{"compound": "ordered Sr0.75Ca0.25FeO3", "space_group": "P4/mmm, No. 123", "method": "DFT-r2SCAN", "Curie temperature (Tc) [K]": 485, "MFA critical temperature Tc [K]": 882, "paramagnetic Curie temperature θp [K]": 882, "magnon band width [meV]": 271}
{"compound": "Ta6CoRh5", "space_group": "Immm", "method": "DFT-r2SCAN", "Curie temperature (Tc) [K]": 117, "MFA critical temperature Tc [K]": 173, "paramagnetic Curie temperature θp [K]": 173, "magnon band width [meV]": 132}
{"compound": "NaEuPS4", "space_group": "P21/m, No. 11", "method": "r2SCAN+U", "Curie temperature (Tc) [K]": 1.6, "MFA critical temperature Tc [K]": 3.3, "paramagnetic Curie temperature θp [K]": 3.3, "magnon band width [meV]": 0.44, "stiffness constant D in the magnon dispersion E = Dq² [meV Å²]": 0.38, "micromagnetic exchange constant [pJ/m]": 0.01}
{"compound": "Ag3TcBr2F6", "space_group": "C2/m, No. 12", "method": "DFT-r2SCAN", "Curie temperature (Tc) [K]": 85, "stiffness constant D in the magnon dispersion E = Dq² [meV Å²]": 233, "micromagnetic exchange constant [pJ/m]": 0.87}
{"compound": "ScRu4ZnGa2", "space_group": "P4/mmm", "method": "DFT-r2SCAN", "Curie temperature (Tc) [K]": 177}
{"compound": "Hf6MnSn2", "space_group": "P-62m", "method": "DFT-r2SCAN", "Curie temperature (Tc) [K]": 279, "stiffness constant D in the magnon dispersion E = Dq² [meV Å²]": 390, "micromagnetic exchange constant [pJ/m]": 2.2}